Computed values

Calculations on a neutral arsenic-on-gallium antisite defect (next to 2 As and 2 Sb) in ordered Ga0.5Al0.5As0.25Sb0.75 (Pmm2) (32-site supercell, all Δμ = 0 relative to the elemental phases) with DFT (r2SCAN) yield a formation energy of 1.6 eV. Calculations on Cu2CdGeS3Se (Cm) with DFT (LDA) yield a calculated gap between filled and empty levels of 0.148 eV. With hybrid DFT (HSE06), we obtain for a neutral silicon vacancy defect (9-fold site) in Zr3MoSi2 (Pmc2_1) (24-site supercell, all Δμ = 0 relative to the elemental phases) (remark: doubtful: it includes the strain energy of another functional's geometry) a formation energy of 3.6 eV. With hybrid DFT (HSE06), we obtain for Ta3Mo (100) (Pmma) (slab thickness = 4.6 Å) a density of states within about 0.2 eV of the Fermi level of 0.980 states/eV per atom. With r2SCAN+rVV10, we obtain for ordered In0.75Al0.25As (11-20) (P3m1) (slab thickness = 8.4 Å) an ionization energy of 5.5 eV. Calculations on ordered Mg0.2Hg0.4Zn0.4Te (100) (I-4m2) (slab thickness = 6.7 Å) with DFT (PBEsol) yield a calculated smallest direct gap of 0.929 eV. With HISS, we obtain for Cd substituting for Al (site 2 of 4) in ScHf3Al8 (Cm) (1 in 24) a density of states within about 0.4 eV of the Fermi level of 0.275 states/eV per atom. Calculations on a free-standing 2D crystal of gallium(III) selenide (Ga2Se3) (C2/m) (1-layer slab) with rVV10 yield a calculated smallest direct gap of 1.050 eV. Experiment gives bulk Ga2Se3 (α, sphalerite, F-43m) a smallest direct gap of 2.1 eV. Calculations on CuCoSnS4 (Imma) with hybrid DFT (HSE06) yield a calculated widest gap near the Fermi level of 1.407 eV and a calculated gap between filled and empty levels of 1.407 eV. Calculations on a neutral silver vacancy defect in Sr5Pd2Ag (Fmmm) (32-atom simulation cell) with hybrid DFT (HSE06) yield a density of states within about 0.4 eV of the Fermi level of 0.520 states/eV per atom. Calculations on a neutral Co vacancy in LaCoN3 (C2/m) (30-atom cell, from the pure elements) with MACE-MPA-0 (machine-learned potential) yield a formation energy of 0.8 eV. Calculations on a neutral arsenic vacancy defect in Sc5Pd2As (Fmmm) (32-site supercell, all Δμ = 0 relative to the elemental phases) with r2SCAN+SOC (remark: doubtful: it includes the strain energy of another functional's geometry) yield a formation energy of 4.3 eV.